DFT results

hybrid DFT (HSE06) predicts that a 2D form of ordered W₀.₄Mo₀.₆Se₂ has a lattice parameter a of 3.284 Å, a unit cell dimension b of 28.44 Å and a thickness t measured between outermost atomic centres of 3.311 Å. DFT (r2SCAN) gives a Sr_K center (site 4 of 4) in SnK₄O₄ (P1̄, #2) (1-in-16 replacement) a lattice parameter a of 6.589 Å, a unit cell dimension b of 6.502 Å, a unit-cell parameter c of 9.730 Å, a mean distance between the dopant and its 5 nearest neighbours of 2.515 Å and a relative variation of the volume per atom of -0.057 %.